gas-phase ligand exchange Co(tmeda)Cl2 + SiH2I2 → Co(tmeda)ClI + SiH2ClI, tmeda: tetramethylethylenediamine by ωB97X-D3(BJ) -> Co-Cl distance (reacting bond in the first reactant) 2.21 Å, Co-Cl Mayer bond order (reacting bond in the first reactant) 0.85, Hirshfeld charge on the Co in the first reactant 0.26 e, Si-I distance (reacting bond in the second reactant) 2.41 Å, Si-I Mayer bond order (reacting bond in the second reactant) 1.18, Hirshfeld charge on the Si in the second reactant 0.24 e
reactant complex of the protolysis reaction CoCl₂ + HN(CH₃)₂ → Co(N(CH₃)₂)Cl + HCl in the gas phase, spin quartet by ωB97X-D3(BJ) -> Co-Cl distance (bond that the reaction breaks) 2.16 Å, Co-Cl Mayer bond order (bond that the reaction breaks) 0.97, H-N distance (bond that the reaction breaks) 1.02 Å, H-N Mayer bond order (bond that the reaction breaks) 0.96, Co-N distance (bond that the reaction forms) 2.07 Å, Co-N Mayer bond order (bond that the reaction forms) 0.45
the gas-phase ligand exchange Co(tmeda)Cl2 + Zn(C2H5)2 → Co(tmeda)(C2H5)Cl + Zn(C2H5)Cl, tmeda: tetramethylethylenediamine by ωB97X-D3(BJ) -> Co-Cl distance (reacting bond in the first reactant) 2.21 Å, Co-Cl Mayer bond order (reacting bond in the first reactant) 0.85, Hirshfeld charge on the Co in the first reactant 0.26 e, Zn-C distance (reacting bond in the second reactant) 1.96 Å, Zn-C Mayer bond order (reacting bond in the second reactant) 0.97, Hirshfeld charge on the Zn in the second reactant 0.48 e